Calculations on Li on Zn's site next to a vacancy of Zn in wurtzite ZnO (space group P63mc) (charge -1, spin 1, about C1 symmetry, nucleus: O with 3 Zn at 2.00 to 2.02 Å, 3.68 Å from the atom with the most spin) with hybrid DFT (HSE06) yield an isotropic ¹⁷O hyperfine coupling a of -27.6 MHz, an axial ¹⁷O hyperfine coupling b (A∥ = a + 2b) of -63.1 MHz, a quadrupole coupling eQVzz/h of ¹⁷O of -13.3 MHz, a field-gradient asymmetry η of 0.01, a net spin on the atom (in its Voronoi cell) of 0.857 electrons and a net s spin on the atom (in its PAW sphere) of 0.013 electrons.

With optB88-vdW//rev-vdW-DF2, we obtain for Mo(CH₂CHCHCH₂)₃ adsorbed on Mo(110) already carrying 9.1 NH adsorbates per square nanometre (1.75 nm² surface supercell) (remark: the same calculation in rev-vdW-DF2 missed its lab check on clean surfaces; an adsorbed state may be short-lived; the layer has a lower arrangement that the search missed) an adsorption energy (negative if bound) of -1.40 eV.

Calculations on substitutional nitrogen on the oxygen site (NO) in anatase (TiO₂) (N↑ − N↓ equivalent to 1 μB at q = +4 and 2 μB at q = +3, higher-lying local minimum at q = +4) with hybrid DFT (HSE06) (remark: it has rearranged away from the named sites; one charge is never the lowest (negative U); one vibration describes it poorly; from an extrapolated curve; such values missed their lab check) yield a Huang Rhys factor (charge +3, from the geometry of charge +4) of 100.

Calculations on S on O's site next to S on O's site in monoclinic HfO2 (space group P21/c) (charge +1, spin 1/2, on the O site with 3 Hf at a mean 2.08 Å and the O site with 3 Hf at a mean 2.08 Å, about C1 symmetry, nucleus: Hf with 6 O at 2.04 to 2.26 Å and 1 S at 2.60 Å, 2.6 Å from the atom with the most spin) with r2SCAN on HSE06 geometries (remark: this charge is never the stable one) yield a net spin on the atom (in its Voronoi cell) of -0.002 electrons.

With ωB97M-V on a saddle from the learned potential OrbMol-v2, we obtain for the gas-phase oxidative addition W(CO)5 + PH3 → WH(PH2)(CO)5 (remark: not checked against measurements; DFT didn't confirm this saddle) a transition-state electronic energy relative to the separated reactants (singlet path, step 2 of 2) of -38.4 kJ/mol.

Calculations on migration of the silver interstitial in TiSi₂ (space group Cmcm) (cell edges ordered a < c < b) with optB86b-vdW on r2SCAN geometries (remark: not checked against measurements) yield a migration barrier (within the (010) plane) of 1.55 eV, a upper bound on the migration barrier (in all three dimensions) of 2.19 eV and a solution energy at the highest saddle (against bulk Ag) of 6.08 eV.

Calculations on C on Al's site in α-Al2O3 (space group R-3c) (net spin 0 μB at charge +1 and 1 μB at charge 0) with HISS (remark: such values missed their lab check) yield a vertical emission energy if radiative (electron capture at charge +1) of 2.16 eV, a vertical photoionization energy (electron release from charge 0) of 6.41 eV, a vertical emission energy if radiative (hole capture at charge 0) of 3.04 eV and a vertical photoionization energy (hole release from charge +1) of 7.29 eV.

Calculations on an O atom (neighbours In at 2.03 Å (which has 6 O), In at 2.09 Å (5 O), In at 2.16 Å (6 O)) in non-crystalline In-Ga oxide of metal composition In:Ga = 3:1 (defect-free, melt-quenched sample 7, broadened by 1 eV, energy scale aligned to the experimental peak of ZnO) with r2SCAN with a full core hole (remark: such values missed their lab check; a learned potential made the glass) yield an onset of the O K-edge absorption (where the cross-section reaches 0.25 Mb) of 531.20 eV, a centroid of the O K-edge absorption (over 528 to 548 eV) of 538.06 eV, a peak energy of the O K-edge absorption (1st of 3 peaks) of 533.1 eV, a peak energy of the O K-edge absorption (2nd of 3 peaks) of 537.9 eV and a peak energy of the O K-edge absorption (3rd of 3 peaks) of 542.4 eV.

Calculations on polar orthorhombic (Pca21) HfO2 with Sc on 12.5% of the cation sites and compensating vacancies on 3.12% of the O sites (clamped to the polar phase's (111) plane at -2% biaxial strain, in its own lowest orientation, one quasi-random Hf28Sc4O62 cell) with HSE06 on r2SCAN+rVV10 geometries (remark: not checked against measurements) yield a calculated band gap (counting any defect levels) of 5.54 eV.

Calculations on substitutional selenium on the oxygen site (SeO) in beta-Ga₂O₃ (space group C2/m) (O site surrounded by 4 Ga atoms averaging 2.01 Å away, m_tot(q = +4) = 0 μB, m_tot(q = +3) = 1 μB, q = +3 not in its ground-state configuration) with DD-r2SCAN (remark: it has rearranged away from the named sites; one charge is never the lowest (negative U); an unsure charge correction; from an extrapolated curve; such barriers missed their lab check, and real ones can be far lower) yield a classical capture barrier from the configuration-coordinate curves (electron capture at charge +4) of 0.01 eV and a Marcus capture barrier (electron capture at charge +4) of 0.01 eV.

With HSE06 on r2SCAN+rVV10 geometries, we obtain for monoclinic (P21/c) ZrO2 with Ti on 12.5% of the cation sites (clamped to the polar phase's (111) plane at -2% biaxial strain, in its own lowest orientation, one quasi-random Zr28Ti4O64 cell) (remark: not checked against measurements; the monoclinic phase is strongly distorted) an energy relative to the polar Pca21 film of -39.5 meV per formula unit.

With transition-state theory on HSE06-D3(BJ)//r2SCAN+rVV10, we obtain for the reaction O-H* + Ti(NMe2)4 → O-Ti(NMe2)3* + HNMe2 (first ligand exchange) on hydroxylated hexagonal La₂O₃(0001) with a surface OH concentration of 10.0 × 10¹⁴ cm⁻² (surface cell area 1.20 nm²) (remark: r2SCAN+rVV10 missed its lab check on barriers) a log10 of the rate constant of crossing the barrier in s⁻¹ (from the adsorbed state, 100 °C) of 10.8, a log10 of the rate constant of crossing the barrier in s⁻¹ (from the adsorbed state, 200 °C) of 11.3, a log10 of the rate constant of crossing the barrier in s⁻¹ (from the adsorbed state, 300 °C) of 11.7 and a log10 of the rate constant of crossing the barrier in s⁻¹ (from the adsorbed state, 400 °C) of 11.9.

With hybrid DFT (HSE06), we obtain for substitutional beryllium on the gallium site paired with substitutional manganese on the gallium site (BeGa–MnGa) in GaN (charge +1, spin 1, about Cs symmetry, nucleus: Ga with 4 N at 1.92 to 2.02 Å, 3.16 Å from the atom with the most spin, mean of 2 alike) a quadrupole coupling eQVzz/h of ⁶⁹Ga of 26.3 MHz, a field-gradient asymmetry η of 0.20, a net spin on the atom (in its Voronoi cell) of 0.010 electrons, a net s spin on the atom (in its PAW sphere) of 0.004 electrons, a net p spin on the atom (in its PAW sphere) of 0.007 electrons and a net d spin on the atom (in its PAW sphere) of -0.001 electrons.

With hybrid DFT (HSE06), we obtain for substitutional aluminum paired with substitutional magnesium (AlC–MgC) in cubic diamond (C) (ground-state configuration in each charge state) a lowest principal value of the elastic dipole (positive if it expands the crystal) (charge 0) of 19.5 eV, a middle principal value of the elastic dipole (positive if it expands the crystal) (charge 0) of 57.6 eV and a highest principal value of the elastic dipole (positive if it expands the crystal) (charge 0) of 65.9 eV.

Calculations on the breaking of the Si-Ge bond in a cluster model of SiGe, SiH₂(GeH₃)-GeH₃, on reaction with HF₂⁻ in the aqueous phase (6 additional explicit H₂O, etchant at 1 mol L⁻¹, associative reaction path) with LC-ωPBE-D3(BJ)/SMD//B3LYP-D4 (remark: this method missed its lab check; in ωB97M-V/SMD it lies below a neighboring minimum, so is no barrier from that side) yield a Gibbs energy of the fourth transition state relative to the separated reactants (H transfer, 25 °C) of 82.2 kJ/mol.

Calculations on substitutional hafnium on the yttrium site paired with an yttrium vacancy (HfY–VY) in cubic Y₂O₃ (charge -1, spin 1/2, on the Y site with 6 O at a mean 2.28 Å and the Y site with 6 O at a mean 2.28 Å, about C1 symmetry, nucleus: Y with 6 O at 2.11 to 2.40 Å, 2.4 Å from the atom with the most spin) with PBEsol on HSE06 geometries (remark: this charge is never the stable one; the isotropic part lacks core polarization) yield an isotropic ⁸⁹Y hyperfine coupling a of 4.77 MHz and an axial ⁸⁹Y hyperfine coupling b (A∥ = a + 2b) of -1.01 MHz.

Calculations on a gallium antisite on the phosphorus site (GaP) in GaP (net spin moment: 3 μB for charge +1, 2 μB for charge 0) with HSE06 + one-dimensional multiphonon theory (remark: the spin is unsure; such values missed their lab check badly, and real capture can be far faster) yield a direct multiphonon capture cross-section at 300 K (hole capture at charge 0) of 1.4e-14 cm², a direct multiphonon capture cross-section at 150 K (hole capture at charge 0) of 1.2e-14 cm², a direct multiphonon capture cross-section at 450 K (hole capture at charge 0) of 1.4e-14 cm², a direct multiphonon capture coefficient at 300 K (hole capture at charge 0) of 2e-07 cm³/s and an activation energy of the capture cross-section near 300 K (hole capture at charge 0) of 0.00 eV.

With RPBE, we obtain for a lone Ir adatom on stepped Pt(111) at the B step (triangular microfacet) (remark: functionals disagree on its spin) an energy at the step's foot relative to the terrace of -0.884 eV.

Calculations on C14 YOs2 (space group P63/mmc) with RPBE (remark: not checked against measurements; the lattice has imaginary phonons at 295 K in one or more functionals) yield a Fermi surface area summed over both spins of 29.7 Å⁻², a mean Fermi velocity of 3.28 ×10⁵ m/s and a density of states at the Fermi level of 1.20 states/(eV atom).

Calculations on an O atom (bonded to 1 In and 2 Ga; 2.32 Å from the defect) at an O vacancy with one H 3.6 Å away (charge -1; as H on metal; the missing O was bonded to 1 In and 2 Ga; the metals nearest to the vacant site are In at 1.5 Å, Ga at 1.7 Å, In at 2.5 Å, Ga at 3.0 Å and Ga at 3.3 Å) in non-crystalline In-Ga oxide of metal composition In:Ga = 1:2 with DFT (r2SCAN) (remark: such values missed their lab check; a learned potential made the glass; metals trap two of the electrons, and in HSE06 such forms are almost never as stable as charge +1) yield a quadrupole coupling C_Q of ¹⁷O of 3.77 MHz and a field-gradient asymmetry η of 0.55.

With RPBE//rev-vdW-DF2, we obtain for the dissociation of adsorbed SiH₃Cl into adsorbed SiH₂Cl and H on Co/Si-terminated CoSi(100) with 8.5 preadsorbed Cl atoms per nm² (1.17 nm² surface supercell) (remark: not checked against measurements; the surface itself rearranges; an adsorbed state may be short-lived; the layer rearranges into a higher form than its reference, and a lower one may exist) a reaction energy (each species adsorbed separately) of 1.37 eV.

With ωB97M-V//r2SCAN+rVV10 with a CCSD(T) cluster correction, we obtain for the etch step (*O)2SiF2 + HF(g) → (*O)SiF3 + *OH (HF breaking the Si-O back bond, with a neighbouring group of the surface as the proton's relay) on amorphous SiO2 with 4.1 OH per nm² (at a site where one Si atom starts bonded to F at 1.58, F at 1.58, O at 1.59, O at 1.61 Å, 1.45 nm² cell) (remark: not checked against measurements; one patch of a glass that a learned potential made; one site of one small amorphous model; the surface is metastable, as it has a lower form) a reaction energy (from the separated reactants to the product) of -0.33 eV.

With DFT (r2SCAN), we obtain for an O atom (bonded to 1 In and 3 Zn; 3.00 Å from the defect) at an O vacancy holding two H (charge +2; as one H on metal and a hydroxyl; the missing O was bonded to 1 In and 3 Zn; nearest metals Zn at 1.9 Å, Zn at 2.0 Å, In at 2.2 Å, Zn at 2.2 Å and Zn at 2.8 Å) in non-crystalline In-Zn oxide of metal composition In:Zn = 1:2 (remark: such values missed their lab check; a learned potential made the glass) a quadrupole coupling C_Q of ¹⁷O of -3.79 MHz and a field-gradient asymmetry η of 0.40.

Calculations on the reaction ZrI3* + F* → Zr vacancy + ZrFI3(g) at a top Zr atom (originally bonded to 6 F) on ZrF₄ in the amorphous phase (surface unit cell of 1.39 nm²) with RPBE//r2SCAN+rVV10 (remark: not checked against measurements; one site of one small amorphous model) yield a desorption energy of the etch product of -1.39 eV.